otherwise H-passivated Si(001)-2×1 surface with non-rebonded SB steps, reaction CH3* + H* → CH4(g) (recombinative desorption) at two neighbouring atoms of a step's edge (Si-CH3 and Si-H), periodic surface cell, 4.73 nm²
functional: transition-state theory on RPBE//r²SCAN+rVV10
remark: r2SCAN+rVV10 missed its lab check on barriers; a spin crossing wasn't calculated; a state with two lone dangling bonds may have a lower, spin-polarized form
log10 k (k in s⁻¹) at 400 °C: -7.9
log10 k (k in s⁻¹) at 600 °C: -3.1
log10 k (k in s⁻¹) at 800 °C: 0.0
log10 k (k in s⁻¹) at 1000 °C: 2.0

bond scission of adsorbed CH₃CH₂NHCH₃ that gives CH₃CHNHCH₃* and H* on ruthenium (0001)
functional: RPBE//rev-vdW-DF2
E_TS − E_IS, with the adsorbed reactant as initial state: 0.67 eV
transition-state energy referenced to the vapor-phase reactant: 0.42 eV

clean Cu(111) surface, reaction RuO4 → RuO3* + O* at a full inhibitor layer of pyrrole (bound by pyrrole → C4H4N* + ½ H2; 4.0 per nm²), less one molecule per cell,, surface cell area 1.48 nm², p = 10 Pa
functional: transition-state theory on optB88-vdW//r²SCAN+rVV10
remark: not checked against measurements; a structure isn't fully relaxed; the product can fall back, so it assumes a further step that takes 1 s; with estimated vibrations
log10(r_net / s⁻¹) per site at 150 °C, competing reactions neglected: -7.9
log10(r_net / s⁻¹) per site at 250 °C, competing reactions neglected: -6.3
log10(r_net / s⁻¹) per site at 350 °C, competing reactions neglected: -5.1

gas-phase dissociation BMeCl → BCl + CH3
functional: PBE0-D3(BJ)//ωB97X-D3(BJ)
remark: not checked against measurements
D_0: 3.04 eV

CuAu-ordered Ga₀.₅Al₀.₅As (P4̄m2), Siᵢ center, alloy with an ordered atomic arrangement
functional: HSE06
minimum Si–Ga interatomic distance in charge state +2: 2.65 angstrom
minimum Si–As interatomic distance in charge state 0: 2.38 angstrom

gas-phase reaction SeCl(NiPr2) → SeCl + NiPr2
functional: PBE0-D3(BJ)
R(Se-N_LG) in the reactant, LG = leaving group: 1.762 angstrom
total WMBO to the leaving ligand: 1.14
relaxed force constant of the breaking bond: 414 N/m
Σq_Bader over the atoms of the leaving ligand, reactant state: -0.26 e
vertical electronic dissociation energy (unrelaxed fragments): 278 kJ mol⁻¹

interstitial O in a stack of monoclinic HfO2(010) between Mo(110) electrodes with 5.6 more O per nm², 3.3 Å inside the electrode from interface 1, 9.4×10¹³ per cm²
functional: LAK
remark: one site in one model; only its sign was checked against measurements
shift of the metal/oxide barrier for electrons (positive toward higher effective work function): 0.01 eV

HfCp2Cl2 adsorbed on amorphous Si2N2O with 1.7 NH2, 3.4 OH and 3.4 NH per nm², 0.85 intact molecules per nm²
functional: ωB97M-V//r²SCAN+rVV10
remark: not checked against measurements; one small patch, and a learned potential made the glass; the surface is metastable, as it has a lower form
electronic adsorption energy ΔE_ads, exothermic negative: -1.05 eV

gas-phase reaction Ir(thd)(CO)2 + H2 → IrH(CO)2 + Hthd, thd: 2,2,6,6-tetramethyl-3,5-heptanedionato
functional: ωB97M(2)//PBE0-D3(BJ)
remark: not checked against measurements
ΔH_rxn at 298 K: 204.3 kJ mol⁻¹

brookite-type TiO₂ in which tin replaces 1 of the titanium atoms in 8 formula units, at zero stress
functional: r²SCAN+rVV10
remark: this method missed its lab check; these methods wrongly put other TiO2 phases below rutile; the brookite cell's phonons weren't tested
energy relative to rutile: 5.5 meV per formula unit

gas-phase dissociative ionization e⁻ + Si(nPr)Cl2 → Si(nPr)Cl + Cl⁺ + 2 e⁻
functional: B2GP-PLYP-D3(BJ)//ωB97X-D3(BJ)
remark: not checked against measurements
thermochemical reaction threshold ΔE(0 K): 16.30 eV

gaseous PMe2(iPr), name: isopropyldimethylphosphine
functional: PBE0-D3(BJ)//ωB97X-D3(BJ)
vertical ionization energy: 8.17 eV

amorphous Al2O3 with 7.2 F per nm², intact adsorbed aniline, coverage 0.90 per nm²
functional: r²SCAN on r²SCAN+rVV10 geometries
remark: one small patch, and a learned potential made the glass; the surface is metastable, as it has a lower form; a bond of the surface opens
ΔE_vac relative to the adsorbate-free surface: -0.76 eV

W(110) with a (2×1) overlayer of 0.5 ML O in threefold hollow sites, reaction H2 → H* + H* (with one H going to the surface's O), surface cell area 1.13 nm², p = 10 Pa
functional: transition-state theory on rev-vdW-DF2//r²SCAN+rVV10
remark: r2SCAN+rVV10 missed its lab check on barriers; a lower path may exist; the product can fall back, so it assumes a further step that takes 1 s; with estimated vibrations
log10(r_net / s⁻¹) per site at 150 °C, competing reactions neglected: -10.5
log10(r_net / s⁻¹) per site at 250 °C, competing reactions neglected: -10.5
log10(r_net / s⁻¹) per site at 350 °C, competing reactions neglected: -10.5
log10(r_net / s⁻¹) per site at 450 °C, competing reactions neglected: -10.5

amorphous Ga-Zn oxide (Ga:Zn = 5:1), Zn atom (neighbours O at 2.01, 2.04, 2.05, 2.06 and 2.12 Å; nearest metal Ga at 2.93 Å; 5.01 Å from the defect) at an O vacancy (charge +1; the missing O was bonded to 2 Ga and 1 Zn; nearest metals Ga at 1.8 Å, Zn at 2.0 Å, Ga at 2.7 Å, Ga at 3.2 Å and Ga at 3.7 Å)
functional: LAK on r²SCAN geometries
remark: not checked against measurements; a learned potential made the glass; the isotropic part lacks core polarization; this form is never the stable one in HSE06
⁶⁷Zn Fermi contact coupling constant: 10.5 MHz
⁶⁷Zn hyperfine principal value (smallest in magnitude): 9.9 MHz
⁶⁷Zn HFC tensor principal value of intermediate magnitude: 10.1 MHz
principal ⁶⁷Zn hyperfine coupling constant of largest magnitude: 11.5 MHz

a free-standing (110) film of 8 cation layers cut from cubic (fluorite, Fm-3m) CeO2, with 1 H2O taken up on each face per 42 Å² cell
functional: one-shot HSE06 on r²SCAN+rVV10 orbitals and geometries
remark: not checked against measurements; sensitive to the arrangement of H; the k-mesh can miss a band edge
higher of the two faces' vacuum levels minus the valence band edge energy: 6.82 eV
ionization energy of the surface with the lower vacuum level: 6.77 eV

SH⁻ + B DEA channel of gaseous B(SH)
functional: r²SCAN-D4//ωB97X-D3(BJ)
remark: not checked against measurements
thermochemical reaction threshold ΔE(0 K): 1.86 eV

Si3N4, recoiling N atom, β-Si3N4 structure, off the threefold axes, bonded to 3 Si, 182-atom cell at 0 K, kicked about 3° off the line of one of its bonds, towards that neighbour, 3° from pointing at a bonded neighbour, 90° from the c axis, on a line that passes 0.1 Å from the Si atom 1.7 Å ahead, one trajectory after a recoil of 46.9 eV
functional: r²SCAN
remark: not checked against measurements
excess energy of the relaxed damaged cell over the undamaged cell: 10.19 eV

GaMo₂C MAX phase, r2SCAN-relaxed structure
functional: HSE06 + Boltzmann transport with a constant mean free path
remark: not checked against measurements
transverse orbital magnetoresistance ratio averaged over three axes for field times mean free path of 100 T nm: 0.60 %
transverse orbital magnetoresistance ratio averaged over three axes for field times mean free path of 1000 T nm: 24 %
longitudinal orbital magnetoresistance Δρ/ρ at Bℓ = 100 T nm, averaged over three axes: 0.17 %
longitudinal orbital magnetoresistance Δρ/ρ at Bℓ = 1000 T nm, averaged over three axes: 4.3 %

reduced-density amorphous InGaZnO₄ (ρ = 4.75 g cm⁻³), O atom (bonded to 2 In and 1 Ga; 2.84 Å from the defect) at an O vacancy holding one H (charge -1; as H on metal; the missing O was bonded to 2 Ga and 1 Zn; nearest metals Zn at 1.7 Å, Ga at 1.7 Å, Ga at 2.9 Å, Ga at 3.5 Å and In at 3.8 Å)
functional: HSE06 on r²SCAN geometries
remark: such values missed their lab check; a learned potential made the glass; metals trap two of the electrons, and in HSE06 such forms are almost never as stable as charge +1
¹⁷O quadrupolar coupling constant C_Q: 5.76 MHz

amorphous In-Ga-Zn oxide (In:Ga:Zn = 1:2:1), O atom (bonded to 2 In and 1 Ga; 3.71 Å from the defect) at an O vacancy (charge +2; the missing O was bonded to 1 In and 2 Ga; nearest metals In at 1.8 Å, Ga at 1.9 Å, Ga at 2.2 Å, Ga at 3.5 Å and Zn at 3.7 Å)
functional: r²SCAN
remark: not checked against measurements; a learned potential made the glass; includes a lasting rearrangement of the glass; without the cell's charged background, about 0.2 eV higher per unit of positive charge; with the core hole its sign may differ
initial-state oxygen 1s core-electron binding energy minus its mean value in the film without defects: -0.46 eV
O 1s binding energy shift in the initial-state approximation, relative to the same atom without the defect: -0.18 eV

free-standing (101) slab of polar orthorhombic (Pca21) HfO₂ with 8 cation layers, unpassivated film, in-plane lattice biaxially strained by -1.5%, c is the polar axis, surface names follow its pre-relaxation polarization
functional: LDA on r²SCAN+rVV10 geometries
remark: not checked against measurements; the film left that phase as it relaxed, and what it became depends on the search
slab excess energy over the equally strained bulk, divided by the combined area of both faces: 2.301 J/m²
relative energy (unstrained monoclinic P21/c bulk taken as zero): 683.5 meV per cation
vacuum level (VL) offset of the +P face with respect to the −P face: 0.00 eV

gaseous ScCl2, name: scandium dichloride
functional: binary-encounter-Bethe (BEB) theory on Hartree-Fock orbitals with an ωB97M-V threshold
remark: not checked against measurements; Hartree-Fock's electronic state may differ from DFT's
electron-impact total ionization cross section (TICS) at 8 eV: 0.0136 Å²
electron-impact total ionization cross section (TICS) at 10 eV: 0.140 Å²
electron-impact total ionization cross section (TICS) at 12 eV: 0.286 Å²
electron-impact total ionization cross section (TICS) at 15 eV: 2.08 Å²
electron-impact total ionization cross section (TICS) at 20 eV: 4.77 Å²
electron-impact total ionization cross section (TICS) at 30 eV: 7.82 Å²

H-covered Ge(001)-2×1, neutral C atom on Ge's site, 1.28 nm² cell
functional: r²SCAN+rVV10
remark: this method missed its lab check
ΔE_seg (L9 → L6), <0 favourable: -0.03 eV

asymmetric 44.4° grain boundary (1 -11 5)/(-1 -1 1) (Σ21) in CsCl-type RhAl
functional: r²SCAN
distance from the center of the largest interstitial hole to the nearest nucleus: 2.22 angstrom

gaseous SnCl3(NHMe)
functional: PBE0-D3(BJ)
shortest Sn-Cl distance, centre to ligand: 2.299 angstrom
longest Sn–Cl coordination distance at the Sn center: 2.316 angstrom
d(Sn-N), centre to ligand: 1.993 angstrom
intrinsic atomic orbital partial charge on the central tin: 1.36 e
q(Sn) of the central atom from Bader analysis: 2.09 e

anatase (TiO₂), Mn_Ti center, most stable geometry for each charge state
functional: DD-r²SCAN
remark: not checked against measurements
double acceptor level (2-/-) above E_v: 3.35 eV
pressure coefficient of the (-1/-2) transition level relative to the valence band maximum: 36 meV/GPa
linear pressure coefficient of E_CBM − ε(-1/-2): -38 meV/GPa

pristine MgO (100) facet, N atom (bonded to 2 C and Hf) of intact adsorbed Hf(NMe2)4, areal coverage of 0.71 per square nanometer
functional: PBEsol ΔSCF on r²SCAN+rVV10 geometries
remark: not checked against measurements
N 1s binding energy shift relative to N bonded to 2 C and one Hf in gas-phase TDMAH: -1.02 eV

CH adsorbed on Rh(111) already carrying 4.0 I adatoms per square nanometre, cell cross-section 1.01 nm^2
functional: rev-vdW-DF2
remark: this method missed its lab check on clean surfaces
formation energy relative to CH₄(g) and H₂(g): 0.89 eV
weakening of adsorption relative to the clean surface (positive if weaker): 0.30 eV

intact O₂ molecule in the interstitial space of amorphous In–Ga–Zn oxide (In/Ga/Zn = 3/1/2), at a site beside a void where it rests at charge 0 as a triplet O2 molecule, with O bonded to In at 2.64 Å, and O bonded to In at 2.53 Å, In at 2.59 Å
functional: HSE06
remark: a learned potential made the glass; not checked against measurements, and a related check on crystals missed; one site in one model
effective correlation energy U_eff: 0.14 eV

NiSi (Pnma), (102) facet, outer planes as cut: Ni/Si/Ni/Ni at depths of 0.0/0.1/0.6/1.3 Å, axes: 5.2 × 3.4 × 5.6 Å
functional: rev-vdW-DF2
remark: not checked against measurements
surface energy γ (at mid-range chemical potentials): 2.9 J/m²
surface energy γ (Si-poor limit): 2.8 J/m²
surface energy γ (Si-rich limit): 3.0 J/m²

clean monoclinic ZrO₂(1̄11) slab, surface O atom (bonded to 2 Zr, and to Cl of the adsorbate; 0.1 Å above the adsorbate-free surface's top heavy atom) beside reacted Cl2 (split into Cl (on O) and Cl (on Zr)), areal coverage of 0.75 per square nanometer
functional: r²SCAN on r²SCAN+rVV10 geometries
remark: other products may be lower; less sure, as electrons probably drifted into a level that the hole pulls down
atoms-in-molecules (AIM) charge on O with the core vacancy present and its charge counted: -0.58 e